Within r2SCAN, Ti2SiN (#194) is found to have a resistivity at 300 K of 13 μΩ cm.

BeBaP (#187) was studied in PBEsol, where its formation energy equals -0.7 eV/atom.

Sr4SiI4 (#12) (start: r²SCAN) was studied in derived from G0W0 from r2SCAN, where its calculated mismatch between the G0W0 gap and 1.7 eV equals 0.26 eV.

Within r2SCAN, SrSiF6 (#225) is found to have a magnetic moment of 0.0 μB/atom.

CaSc2S4 (P21/m) (temperature: 300) was studied in Boltzmann equation in PET-MAD, on a structure that the potential relaxed and DFT didn't, where its share of the heat-carrying phonons' scattering that is by four-phonon collisions at 300 K by the Boltzmann equation in a learned potential equals 5 % and its free path beyond which half of the heat is carried at 300 K by the Boltzmann equation in a learned potential equals 20.5 nm.

Al2Rb2Sb2O7 (#164) was studied in HSE06, where its magnetic moment equals 0.0 μB/atom.

Within HSE06, Li5AsSe4Br2 (#38) is found to have a calculated band gap of 2.2 eV.

AlBeLuC2 (#10) was studied in r2SCAN+rVV10, where its formation energy equals -0.5 eV/atom.

Within r2SCAN, LaC8 (#191) is found to have a volume of 11 Å³/atom.

Pb5Sr3TeBr14 (#6) was studied in HSE06+D3, where its calculated least direct gap equals 2.64 eV, its density equals 6.03 g/cm³ and its energy above competing phases equals 38 meV/atom.

ZrCaN2 (#141) was studied in HSE06, where its calculated least direct gap equals 0.94 eV.

Hg2La2I (#194) was studied in r2SCAN+rVV10 (remark: the magnetic order is undecided), where its largest atomic moment equals 0.10 μB, its magnetisation equals 0.05 T, its size of the spin polarisation at Fermi level equals 35 % and its lead of parallel spins over the best other order equals 1 meV per magnetic atom.